[DD-r2SCAN + one-dimensional multiphonon theory with HSE06 coupling] 4H-silicon carbide, defect pair of a native C interstitial and H at an interstitial site (C_i–H_i), net spin moment: 0 μB for charge +1, 1 μB for charge 0 (remark: other routes probably dominate; such values missed their lab check badly, and real capture can be far faster): direct multiphonon capture cross-section at 300 K (electron capture at charge +1) = 6.6e-22 cm²
[HISS + one-dimensional multiphonon theory with HSE06 coupling] wurtzite ZnO (P63mc), Co on Zn's site, net spin 4 μB at charge +1 and 3 μB at charge 0 (remark: other routes probably dominate; such values missed their lab check badly, and real capture can be far faster): direct multiphonon capture cross-section at 300 K (hole capture at charge 0) = 1.3e-17 cm²
[HSE06 + one-dimensional multiphonon theory] ZB gallium arsenide, Sb-for-Ga substitution (SbGa), net spin moment: 0 μB for charge +2, 1 μB for charge +1 (remark: other routes probably dominate; such values missed their lab check badly, and real capture can be far faster): direct multiphonon capture cross-section at 300 K (hole capture at charge +1) = 7e-24 cm², direct multiphonon capture cross-section at 450 K (hole capture at charge +1) = 4.4e-22 cm², direct multiphonon capture coefficient at 300 K (hole capture at charge +1) = 1.1e-16 cm³/s, activation energy of the capture cross-section near 300 K (hole capture at charge +1) = 0.27 eV
[r2SCAN + one-dimensional multiphonon theory with HSE06 coupling] bixbyite In2O3 (Ia-3), Tc on In's site, on the In site with 6 O neighbours at a mean 2.18 Å, net spin 2 μB at charge +2 and 3 μB at charge +1, in a metastable form at charge +2 (remark: other routes probably dominate; depends on where the coupling is taken; such values missed their lab check badly, and real capture can be far faster): direct multiphonon capture cross-section at 300 K (electron capture at charge +2) = 2e-16 cm²
[r2SCAN + one-dimensional multiphonon theory with HSE06 coupling] anatase titanium dioxide (I4_1/amd), Cr-for-Ti substitution (CrTi), net spin moment: 1 μB for charge +1, 2 μB for charge 0 (remark: the host also self-traps holes; from an extrapolated curve; such values missed their lab check badly, and real capture can be far faster): direct multiphonon capture cross-section at 300 K (hole capture at charge 0) = 2.8e-16 cm²
[r2SCAN + one-dimensional multiphonon theory with HSE06 coupling] diamond cubic silicon, defect pair of an Au substitutional and vanadium at an interstitial site, net spin moment: 2 μB for charge 0, 3 μB for charge -1 (remark: other routes probably dominate; such values missed their lab check badly, and real capture can be far faster): direct multiphonon capture cross-section at 300 K (electron capture at charge 0) = 6.6e-17 cm²
[HSE06 + one-dimensional multiphonon theory] IGZO (InGaZnO4) (P2/m), defect pair of a Sn-for-Ga substitution and a missing In atom (SnGa–VIn), with an ordered cation distribution, In sublattice site surrounded by 6 O at 2.19 Å on average, net spin moment 2 μB when the charge is +2 and 1 μB when it is +1 (remark: the same atoms are lower as another defect; from an extrapolated curve; other routes probably dominate; such values missed their lab check badly, and real capture can be far faster): direct multiphonon capture cross-section at 300 K (electron capture at charge +2) = 6.1e-18 cm², direct multiphonon capture cross-section at 150 K (electron capture at charge +2) = 7.3e-19 cm², direct multiphonon capture cross-section at 450 K (electron capture at charge +2) = 3e-17 cm², direct multiphonon capture coefficient at 300 K (electron capture at charge +2) = 1.4e-10 cm³/s, activation energy of the capture cross-section near 300 K (electron capture at charge +2) = 0.10 eV
[DD-r2SCAN + one-dimensional multiphonon theory with HSE06 coupling] α-aluminum oxide (R-3c), vanadium-for-Al substitution, net spin moment: 1 μB for charge +1, 2 μB for charge 0 (remark: from an extrapolated curve; depends on where the coupling is taken; such values missed their lab check badly, and real capture can be far faster): direct multiphonon capture cross-section at 300 K (hole capture at charge 0) = 4.7e-21 cm²
[r2SCAN + one-dimensional multiphonon theory with HSE06 coupling] beta-silicon nitride, defect pair of a C-for-Si substitution and a Hf-for-Si substitution (CSi–HfSi), net spin moment: 1 μB for charge -1, 0 μB for charge -2 (remark: it has rearranged away from the named sites; one vibration describes it poorly; such values missed their lab check badly, and real capture can be far faster): direct multiphonon capture cross-section at 300 K (electron capture at charge -1) = 2.9e-16 cm²
[r2SCAN + one-dimensional multiphonon theory with HSE06 coupling] hafnia (HfO2) (Pca2_1), C-for-O substitution (CO), on O bonded to 3 Hf at 2.10 Å on average, magnetization 0 μB per cell at charge 0 and 1 μB per cell at charge -1, not the lowest-energy form at charge -1 (remark: a lower electronic state was found; one vibration describes it poorly; from an extrapolated curve; such values missed their lab check badly, and real capture can be far faster): direct multiphonon capture cross-section at 300 K (electron capture at charge 0) = 7.6e-15 cm²
[HSE06 + one-dimensional multiphonon theory] wurtzite GaN (P63mc), Fe on Ga's site next to interstitial F, net spin 3 μB at charge +1 and 4 μB at charge 0, in a metastable form at charge +1 (remark: the same atoms are lower as another defect; the pair isn't bound at some charges; one charge would lose its carrier to a band; from an extrapolated curve; such values missed their lab check badly, and real capture can be far faster): direct multiphonon capture cross-section at 300 K (hole capture at charge 0) = 2.7e-15 cm², direct multiphonon capture cross-section at 150 K (hole capture at charge 0) = 9.7e-16 cm², direct multiphonon capture cross-section at 450 K (hole capture at charge 0) = 4.4e-15 cm², direct multiphonon capture coefficient at 300 K (hole capture at charge 0) = 2.7e-08 cm³/s, activation energy of the capture cross-section near 300 K (hole capture at charge 0) = 0.04 eV